Computed values

formula, symmetry, system, method, remark, result
ordered Hf0.5Zr0.5O2, P21, "Y_Zr defect, an ordered alloy, with the pure elements as reservoirs", rev-vdW-DF2 with HSE06 band edges, not checked against measurements, formation energy with Fermi level in mid gap 0.36 eV; most stable charge with Fermi level in mid gap -1 e
"hydroxylated monoclinic ZrO2(-111), with 4.5 bridging OH per nm², after replacing 0.8 OH per nm² by Br", -, "reaction OH(surface) + HBr(g) → Br(surface) + H2O(g), 1.33 nm² cell", rev-vdW-DF2//r2SCAN+rVV10, not checked against measurements, mean reaction energy (from zero up to this coverage) -0.66 eV
clean TiN(100) surface, -, "reaction Mo(NtBu)2(NMe2)2 → Mo(NtBu)2(NMe2)* + NMe2* (Mo(NtBu)2(NMe2)2 = bis(tert-butylimido)bis(dimethylamido)molybdenum) at a full inhibitor layer of acetylacetone (enol) (bound by Hacac → C5H7O2* + ½ H2; 3.4 per nm²), 1.78 nm² cell, gas at 10 Pa", transition-state theory on rev-vdW-DF2//r2SCAN+rVV10, "not checked against measurements; from a constrained structure, not a true saddle; with estimated vibrations", log10 of the reaction probability per collision (250 °C) -47.1
"Ru(0001), with a quarter layer of O in hcp hollows (2×2)", -, "Hf atom (bonded to 4 O, and to O and Ru of the surface) of intact adsorbed Hf(OMe)4, coverage 0.99 per nm²", RPBE ΔSCF on r2SCAN+rVV10 geometries, "its lab check passed, but had no case like this; its calibration, in a metal, may not carry over; less sure for a transition metal in a compound", "core-level Hf 4f7/2 binding energy (from the Fermi level, calibrated to one measured line) 15.38 eV"
Si, -, "Si_i defect, charge -1, spin 1/2, about C2v symmetry, nucleus: Si with 4 Si at 2.34 to 2.35 Å, 3.98 Å from the atom with the most spin, mean of 4 alike", hybrid DFT (HSE06), probably depends on the cell's size; sensitive to the k-mesh, net spin on the atom (in its Voronoi cell) 0.010 electrons; net s spin on the atom (in its PAW sphere) 0.004 electrons; net p spin on the atom (in its PAW sphere) 0.001 electrons
β-Si3N4(0001) with 6.0 NH2 and 6.0 NH per nm², -, "etch step (*N)2(*NH)Si(CF3) + HF(g) → (*N)2SiF(CF3) + *NH2 (HF breaking the Si-N back bond (to *NH)), 1.50 nm² cell", HSE06-D3(BJ)//r2SCAN+rVV10, r2SCAN+rVV10 missed its lab check on barriers; a higher saddle may lie on the way, activation barrier (from the adsorbed state) 2.01 eV; transition-state energy (relative to the separated reactants) 1.40 eV; reverse barrier (from an intermediate) 0.49 eV
"InGaZnO4 (amorphous, quench rate = 3 K/ps)", -, "O atom (of a hydroxyl; neighbours Zn at 2.13 Å (which has 5 O), In at 2.21 Å (5 O), In at 2.49 Å (6 O); H at 0.970 Å; 0.97 Å from the defect) at interstitial H (charge +1; as a hydroxyl; nearest metals Zn at 2.4 Å, Zn at 2.5 Å, In at 2.6 Å, In at 2.8 Å and Ga at 3.3 Å), 1 eV broadening, energy scale calibrated to ZnO's measured peak", r2SCAN with half a core hole, such values missed their lab check; a learned potential made the glass, onset of the O K-edge absorption (where the cross-section reaches 0.25 Mb) 532.93 eV; centroid of the O K-edge absorption (over 528 to 548 eV) 539.64 eV; peak energy of the O K-edge absorption (1st of 2 peaks) 535.9 eV; peak energy of the O K-edge absorption (2nd of 2 peaks) 538.6 eV
CH3CH(C)NCHCNCCH* → CH3CH(C)NCHCNC* + CH* on Ni(111), -, -, rev-vdW-DF2, the saddle has no imaginary mode on a rigid slab; the surface itself rearranges, C-C distance in the transition state (breaking bond) 2.08 Å; net Bader charge on the adsorbate in the transition state -1.45 e; zero-point correction to the forward barrier -0.05 eV
P on a Ni site at the Σ7 (321)[-111] symmetric tilt grain boundary of CsCl-structured NiAl, -, one solute atom per 0.92 nm², DFT-PBEsol, not checked against measurements, Rice-Wang change in the work of separation per solute atom (negative if embrittling) (solute at its most stable site on either fracture surface) -0.94 eV
amorphous SiO2 with 4.1 OH groups/nm², -, "C atom (in C3H9OSi; bonded to 3 H and O) of the adsorbed product of the step O-H* + SiMe3(OMe) → O-SiMe2(OMe)* + CH4, coverage 0.69 per nm²", PBEsol ΔSCF on r2SCAN+rVV10 geometries, "its lab check passed, but had no case like this; one small patch, and a learned potential made the glass; the surface is metastable, as it has a lower form; the product may have lower forms", "core-level C 1s binding energy (from the vacuum level of the adsorbate-free surface, calibrated to one measured line) 292.09 eV"
bare (001) surface of the monoclinic polymorph of HfO2, -, "ordered monolayer of the phosphonic acid C11H25O4P (R-PO(OH)2 → RPO3H* + H*, R = 11-hydroxyundecyl, H* on a surface anion)", optB88-vdW on rev-vdW-DF2 geometries, "this kind of calculation missed its lab check; at one density or more, includes a rearrangement of the surface; at one density or more, protons moved, so the layer isn't quite the equation's product", packing density with the lowest energy per molecule (out of 2.53 and 3.79) 2.53 molecules/nm²
cubic ZnS, -, "V_S defect, in its lowest form at each charge", hybrid DFT (HSE06), not checked against measurements, "relaxation volume (charge 0) -18.3 Å³; slope of the formation energy with tensile biaxial strain in the (001) plane (charge 0) 70 meV/%; slope of the formation energy with tensile strain under uniaxial stress along [110] (charge 0, minimum over orientations) 16 meV/%; slope of the formation energy with tensile strain under uniaxial stress along [110] (charge 0, maximum over orientations) 56 meV/%"
Se-site substitutional O2 in a single layer of GaSe in vacuum, -, -, r2SCAN+rVV10, -, most stable charge with Fermi level in mid gap 0.00 e
TiO2 in the rutile structure with Sn occupying 1 of the Ti sites in 8 formula units, -, "(001) film at -2% biaxial strain, space group C2/m", DFT-PBEsol, not checked against measurements; functionals give different space groups, strain energy relative to the stress-free cell 27.4 meV per formula unit; mean in-plane stress (positive if tensile) -7.1 GPa
Al(CH3)2Cl2* + TaCl4* → Ta(CH3)Cl4* + Al(CH3)Cl2* step on the (110) surface of Al3Ta with Al termination, -, -, r2SCAN+rVV10//rev-vdW-DF2, "the same calculation in rev-vdW-DF2 missed its lab check; the program warned about an electronic state; the saddle is only one stage's, and another may be higher; DFT didn't follow the whole path; further bonds break past the saddle", activation barrier from the separately adsorbed reactants 2.38 eV
amorphous TiO2 with 4.1 OH/nm², -, "reaction [C4H9S]* + Hf(NMe2)4 → NMe2* + [C4H9S]Hf(NMe2)3 (Hf(NMe2)4 = tetrakis(dimethylamido)hafnium) at a full inhibitor layer of butanethiol (bound by BuSH + OH* → C4H9S* + H2O; 2.7 per nm²), 1.46 nm² cell, gas at 10 Pa", transition-state theory on optB88-vdW//r2SCAN+rVV10, not checked against measurements; no saddle was found; one patch of a glass that a learned potential made; the products lie above the transition state; with estimated vibrations, log10 of the reaction probability per collision (250 °C) -3.0
single Mo adatom on the Mo(211) surface, -, -, transition-state theory on r2SCAN+rVV10, "this method missed its lab check on barriers; the slab's magnetism may be an artefact; the prefactor is assumed, and may be tenfold off", rate per path of exchange with a surface atom (25 °C) 2.3e-09 s⁻¹; rate per path of exchange with a surface atom (100 °C) 4.1e-05 s⁻¹; rate per path of exchange with a surface atom (250 °C) 2.8 s⁻¹; rate per path of exchange with a surface atom (400 °C) 1300 s⁻¹
"thermal ALD of WSi2 on Si-terminated tetragonal WSi2(112) from WCl6, then SiH2I2", -, "doses: 10 Pa for 2 s then 100 Pa for 10 s, with 5 s purges", a mean-field microkinetic model on RPBE//rev-vdW-DF2 (worse than guessing on published processes), "this model missed its lab check; some by-products' volatility is assumed; saturation is unsure, as dense layers rebuild the surface; etching; that may be false, as this functional puts deposition too far uphill", net Si growth per cycle (400 °C) -4.3 atoms/nm²; net W growth per cycle (400 °C) -2.1 atoms/nm²
amorphous In-Zn mixed oxide with a molar In-to-Zn ratio of 2:1, -, "O atom (bonded to 4 In; 3.03 Å from the defect) at an O vacancy holding two H (charge +2; as one H on metal and a hydroxyl; the missing O was bonded to 4 In; nearest metals In at 2.1 Å, In at 2.2 Å, In at 2.7 Å, In at 3.1 Å and In at 3.5 Å)", DFT (r2SCAN), "such values missed their lab check; a learned potential made the glass; the sign means little, as η is near 1", quadrupole coupling C_Q of ¹⁷O 1.45 MHz; field-gradient asymmetry η 0.96
wurtzite GaN, P63mc, "O on N's site next to interstitial H, in its lowest form at each charge", hybrid DFT (HSE06), the pair may not be bound; not checked against measurements, "lowest principal value of the elastic dipole (positive if it expands the crystal) (charge +2, Fermi level at the valence band top) 3.7 eV; middle principal value of the elastic dipole (positive if it expands the crystal) (charge +2, Fermi level at the valence band top) 6.3 eV; highest principal value of the elastic dipole (positive if it expands the crystal) (charge +2, Fermi level at the valence band top) 10.5 eV"
gas-phase fragmentation of the WHF4⁻ anion to H⁻ and neutral WF4, -, -, ωB97M-V//ωB97X-D3(BJ), not checked against measurements, dissociation energy at 0 K 3.89 eV
H interstitial in 3:2:1 (In:Ga:Zn) amorphous In-Ga-Zn oxide, -, 174-atom sample no. 1, r2SCAN + transition-state theory, "a learned potential made the glass; the activation energy is too high, to judge by measurements", "log10 of the defect's diffusivity in cm²/s (charge +1, at 100 °C) -17.2; log10 of the defect's diffusivity in cm²/s (charge +1, at 200 °C) -13.8; log10 of the defect's diffusivity in cm²/s (charge +1, at 300 °C) -11.6; log10 of the defect's diffusivity in cm²/s (charge +1, at 400 °C) -10.0"
AlN, -, "Br_N defect, charge +2, no free-carrier scattering, 1e20 defects/cm³", HSE06 (partly with r2SCAN force constants) + T-matrix and Boltzmann transport, the same calculation in r2SCAN missed its lab check on dopants that give free carriers; the defect's scattering is probably a little low, mean phonon-defect scattering rate from the force-constant change alone (2 THz) 0.19 ns⁻¹; mean phonon-defect scattering rate from the force-constant change alone (3 THz) 1.3 ns⁻¹; mean phonon-defect scattering rate from the force-constant change alone (4 THz) 5.5 ns⁻¹; mean phonon-defect scattering rate from the force-constant change alone (6 THz) 150 ns⁻¹; mean phonon-defect scattering rate from the force-constant change alone (8 THz) 140 ns⁻¹; mean phonon-defect scattering rate from the force-constant change alone (12 THz) 140 ns⁻¹
Nb, Im-3m, "vacancy-assisted Co migration, on Nb's site, paired with a vacancy of Nb", DFT (r2SCAN), not checked against measurements, migration barrier (in all three dimensions) 1.48 eV; top of the highest hop in which the guest moves (above the lowest guest-vacancy pair) 1.48 eV; solute-vacancy binding energy (positive if they attract) 0.32 eV
TS1 for V–O cleavage by HCl in the V2O5 cluster model VO(OH)2-OVO(OH)2 in aqueous solution, -, "3 further explicit waters, etchant at 1 mol/L, its parts already together, a path on which the metal first binds the new group; at this point: V-Cl forms and H transfer", B3LYP-D4/C-PCM, -, V-O distance (bond to the leaving group) 2.031 Å; magnitude of the imaginary frequency 691 cm-1; V-Cl distance (forming bond) 2.414 Å; angle between the forming bond and the bond to the leaving group 80 degrees
Ir, Fm-3m, "self-supporting film (orientation (111), thickness 1.78 nm), 8 atomic layers, with 7.8 N atoms/nm² adsorbed in an ordered layer on the top face, 300 K, current along [10-1]", PBEsol on rescaled r2SCAN geometries, not checked against measurements, ballistic conductance per width (Fermi level shifted by -0.2 eV) 34.0 G₀/nm; ballistic conductance per width (Fermi level shifted by -0.1 eV) 34.4 G₀/nm; ballistic conductance per width (Fermi level shifted by +0.1 eV) 33.5 G₀/nm; ballistic conductance per width (Fermi level shifted by +0.2 eV) 33.5 G₀/nm
a (111) superlattice of perovskite SrTiO3 and CaTiO3, -, "1 and 3 cation planes in turn, stress-free, space group P21, pseudocubic axes a ≤ b ≤ c", DFT (LDA), "the same calculation in r2SCAN+rVV10 missed its lab check; functionals disagree on how polar it is; the cell is polar, so this may be a frozen ferroelectric's response; omits the quantum motion that keeps real SrTiO3 non-polar", soft-mode frequency along a 103 cm-1; soft-mode frequency along b 99 cm-1; soft-mode frequency along c 99 cm-1; soft-mode share of the ionic permittivity along a 0.52; soft-mode share of the ionic permittivity along b 0.18; soft-mode share of the ionic permittivity along c 0.18
superlattice built from repeated rutile TiO2/SnO2 (001) bilayers, -, "1 and 3 cation planes in turn, stress-free, space group Cmmm, the ideal rutile cell's axes a ≤ b", DFT-PBEsol, the same calculation in r2SCAN+rVV10 missed its lab check; undoped rutile TiO2 comes out much too soft, soft-mode frequency along a 211 cm-1; soft-mode frequency along b 211 cm-1; soft-mode frequency along c 140 cm-1; soft-mode share of the ionic permittivity along a 0.27; soft-mode share of the ionic permittivity along b 0.27; soft-mode share of the ionic permittivity along c 0.13
gas-phase DEA channel SiH2(OH) + e⁻ → SiH2⁻ + OH, -, -, r2SCAN-D4//ωB97X-D3(BJ), not checked against measurements, thermochemical threshold energy at 0 K 3.09 eV
gas-phase dissociative ionization e⁻ + Ti(iPr)(OMe)3 → Ti(iPr)(OMe)2⁺ (rearranged) + OCH3 + 2 e⁻, -, -, r2SCAN-D4//ωB97X-D3(BJ), not checked against measurements, thermochemical threshold energy at 0 K 10.28 eV
dissociation of gas-phase TaHCl⁺ into TaH⁺ and Cl, -, -, ωB97M-V//ωB97X-D3(BJ), not checked against measurements, dissociation energy at 0 K 4.61 eV
an extra K atom in amorphous Na2Si2O5, -, Fermi level at mid-gap, DD-PBE0 on r2SCAN geometries, not checked against measurements; a learned potential made the glass, most stable charge state 1 e